| Compound | Symmetry | Case | Theory | Remark | Result |
|---|---|---|---|---|---|
| tetragonal ordered Si0.5Ge0.5O2 | I-4 | - | QSGW | - | computed Eg 9.77 eV |
| orthorhombic Co2Te | Cmcm | - | rev-vdW-DF2 | - | magnetic moment per atom 0.71 μB per atom |
| orthorhombic MgAgZn2Te4 | Ama2 | - | vdW-DF-cx | - | N(E) within ~0.4 eV of EF 0.402 states/eV per atom |
| HfRhP | Pnma | +3% biaxial strain in the (001) plane, other dimensions held | HSE03 | - | E_strain 38.48 meV/atom; average in-plane normal stress (+ tensile, − compressive) 12.78 GPa |
| MoAu5 | P2/m | +1.6% biaxial strain in the (001) plane | HISS | - | magnetic moment per atom 0.00 μB per atom |
| monoclinic Cu2ZnGa2S5 | Cm | (010) plane strained biaxially by +1.2% | r²SCAN | - | distance from Ga to its farthest first-shell neighbor 2.339 Å; (010) out-of-plane strain -0.861 % |
| orthorhombic ordered Hf2Fe2CuRhAl0.5In1.5 | Fmm2 | (001) plane strained biaxially by -1% | PBEsol | - | volume 15.0 Å³ per atom |
| triclinic C50H48N6S2 | P-1 | - | LDA | doubtful: it includes the strain energy of another functional's geometry | ΔEf -0.02 eV/atom |
| tetragonal ordered YHf0.5Zr0.5Rh6 | I4/mmm | - | PBEsol | - | ΔEf -0.58 eV/atom |
| triclinic Ge2BiSbTe5 | P1 | - | TM | doubtful: it includes the strain energy of another functional's geometry | ΔEf -0.08 eV/atom |
| hexagonal NbAu2 | P6/mmm | (11-20) plane strained biaxially by -1.5% | r²SCAN | doubtful | Fermi velocity averaged over the Fermi surface 6.161 10⁵ m/s |
| tetragonal Y2AgZn4Ga3 | P-4m2 | - | PBEsol | - | lowest q = 0 optical phonon frequency ν_opt (minus sign if imaginary) 63.18 1/cm |
| orthorhombic Fe7Pt | Cmmm | (010) plane strained biaxially by -2% | PBEsol | doubtful | E_strain 13.40 meV/atom |
| cubic ZnPtSn | F-43m | - | MACE-MPA-0 (machine-learned potential) | - | ΔEf -0.46 eV/atom |
| monoclinic ordered Mg0.5Zn0.5SnTe2 | P2/m | - | PET-MAD-S 1.6 (machine-learned potential) | - | bulk modulus B 44 GPa |
| HfIrPd | Cmcm | - | r2SCAN+rVV10 | - | N(E) within ~0.2 eV of EF 0.525 states/eV per atom |
| hexagonal Co2BC | P-6m2 | - | PBEsol | - | volume 8.0 Å³ per atom |
| monoclinic MgAs4Se8 | C2/m | - | rev-vdW-DF2 | doubtful: the cells may differ in a second way, such as a distortion that only some of them made, so their differences needn't come from the stated change | ΔEf -0.14 eV/atom |
| Ba6Ni5O15 | R32 | - | SCAN+rVV10 | - | magnetic moment per atom 0.08 μB per atom |
| Tl2VCl5Br | I4mm | - | MS-B86bl | - | N(E) within ~0.2 eV of EF 0.505 states/eV per atom; spin polarisation of the electronic states near the Fermi level 100 %; highest spin moment of any atom 1.130 Bohr magnetons |
| monoclinic ordered Mg0.6Cd0.2Hg0.2Se0.2Te0.8 | Cm | - | HSE06 | - | computed Eg 1.93 eV |
| LiCuAg3Zn4 | Imm2 | +1% biaxial strain in the (010) plane | HSE06 | - | volume 15.5 Å³ per atom |
| rhombohedral Ta7Ag6 | R-3m | - | r²SCAN | doubtful: it includes the strain energy of another functional's geometry | ΔEf 0.45 eV/atom |
| monoclinic Cr2Mn | C2/m | +3% biaxial (010) strain at constant perpendicular cell length | PBEsol | - | N(E) within ~0.2 eV of EF 1.338 states/eV per atom; E_strain 38.69 meV/atom; average in-plane normal stress (+ tensile, − compressive) 17.61 GPa |